Q: What does DFT (r2SCAN) give for Ce8Pt2ZrO20 (Cmmm)?
A: The volume is 13.2 Å³/atom.

Task: estimate the r2SCAN+rVV10 result for NaSr2La5Zn16Al8 (P4/mmm).
Answer: bulk modulus 48 GPa

Task: estimate the r2SCAN+rVV10 result for Ga₃BSe₆ (P31m, #157).
Answer: formation energy -0.48 eV/atom

Q: What does DFT (r2SCAN) give for Ni₄O₃ (P2/m, #10) (face: (1 1 0)) (remark: on (110))?
A: The potential of zero charge in r2SCAN is -1.21 V and the double layer's capacitance in r2SCAN is 12.4 μF/cm².

Q: What does r2SCAN+rVV10 give for Vac_Te⁰ in SrPbTe₂ (P4/mmm, #123) (tellurium-rich environment)?
A: The formation energy is 2.95 eV.

Q: What does DFT (r2SCAN) give for a (110)-oriented surface of Al₂Se₃ (aluminum selenide) (Cc, #9) (remark: perhaps lowered by a distortion)?
A: The surface energy is 0.48 J/m2.

Q: What does r2SCAN+rVV10 give for MgAl₄As₄Te (Pmn2₁, #31)?
A: The volume is 24.4 Å³/atom.

Task: estimate the DFT (r2SCAN) result for CsRuIr3As4 (Pma2).
Answer: shear modulus 22 GPa and Young's modulus 55 GPa